Computed values

Formula & Space group & System & Theory & Remark & Defect pairing energy (negative when pairing is favourable) [eV] \\
\hline
Ga$_3$B$_{15}$P$_{16}$O$_2$ & Cm, no. 8 & middle dopant pair & PET-OMat-S (machine-learned potential) & doubtful: the cells may differ in a second way, such as a distortion that only some of them made, so their differences needn't come from the stated change & -4.793 \\
Sn$_9$Cu$_{10}$Cd$_2$Au$_3$La$_6$ & P2, no. 3 & distant dopant pair & PET-OMAD-S (machine-learned potential) & - & 0.134 \\
PdPt11Te6 & P1 & far pair & r2SCAN+SOC & doubtful: it includes the strain energy of another functional's geometry & -0.009 \\
ordered ZrTaSe$_{3.5}$S$_{0.5}$ & Pm, no. 6 & near configuration & HSE06+D3(BJ) & doubtful: it includes the strain energy of another functional's geometry & -0.001 \\
ordered Y$_6$PbAs$_{3.5}$Sb$_{3.5}$ & R-3, no. 148 & distant dopant pair & HSE06 & doubtful: it includes the strain energy of another functional's geometry & 0.082 \\
Fe5CoNi2 & P1 & close pair & HSEsol & doubtful: it includes the strain energy of another functional's geometry & 0.367 \\
TlPb5Sn2S4Se4 & P-1 & far pair & HSE06 & doubtful: it includes the strain energy of another functional's geometry & 0.104 \\
Ca$_2$Rh$_2$In$_7$Sn intermetallic & Cm, no. 8 & distant dopant pair & HSE06 & doubtful: it includes the strain energy of another functional's geometry & 0.153 \\
Cr$_{16}$Si$_2$Al$_9$ & Imm2, no. 44 & middle dopant pair & HSE06 & doubtful: it includes the strain energy of another functional's geometry & -0.174 \\
Be$_7$FeCu$_8$ intermetallic & Cmmm, no. 65 & middle dopant pair & SOGGA & doubtful & -0.029 \\
Pd6Bi5AsSb2 & P1 & middle pair & MS-B86bl & doubtful: it includes the strain energy of another functional's geometry & -0.122 \\
ruthenium aluminum antimonide (Ru$_4$Al$_7$Sb) & P-1, no. 2 & near configuration & GAM & doubtful: it includes the strain energy of another functional's geometry & -0.165 \\
Cd$_8$PS$_5$Te$_2$ & P-42m, no. 111 & distant dopant pair & TM & doubtful: it includes the strain energy of another functional's geometry & 0.095 \\
Mo$_9$Nb$_3$S$_6$As$_2$Se$_{16}$ & P31m, no. 157 & near configuration & HSE06+D3(BJ) & doubtful: it includes the strain energy of another functional's geometry & -0.026 \\
Cu10In5B5Se18Br2 & P1 & close pair & PBEsol & - & -0.741 \\
Nb$_2$Gd$_2$PO$_7$ & P1, no. 1 & middle dopant pair & HISS & doubtful: it includes the strain energy of another functional's geometry & -3.905 \\
K8CaSe9 & P1 & close pair & PBEsol & doubtful & 0.049 \\
Fe$_8$NiGa$_3$ intermetallic & P-1, no. 2 & middle dopant pair & SevenNet-l3i5 (machine-learned potential) & doubtful: the cells may differ in a second way, such as a distortion that only some of them made, so their differences needn't come from the stated change & -0.019 \\
La$_3$Sr$_3$Na$_3$O$_2$F$_{16}$ & P1, no. 1 & middle dopant pair & vdW-DF-cx & doubtful: it includes the strain energy of another functional's geometry & -0.011 \\
Ag2BC11F10 & Cm & close pair & HSE06+D3(BJ) & doubtful: it includes the strain energy of another functional's geometry & -2.155 \\
Pb$_{12}$Mg$_3$Te$_2$S$_{10}$Se$_3$ & Cm, no. 8 & near configuration & TM & doubtful: it includes the strain energy of another functional's geometry & -0.170 \\
Ga$_{14}$Se$_7$Bi$_2$Te$_{12}$ & P1, no. 1 & distant dopant pair & MACE-MPA-0+D3(BJ) (machine-learned potential) & - & 0.058 \\
Ti4MoRh11 & P4/mmm & middle pair & LDA & doubtful: it includes the strain energy of another functional's geometry & 0.060 \\
rhodium aluminum antimonide (Rh$_8$Al$_7$Sb) & Cmmm, no. 65 & middle dopant pair & HSEsol & doubtful: it includes the strain energy of another functional's geometry & -0.899 \\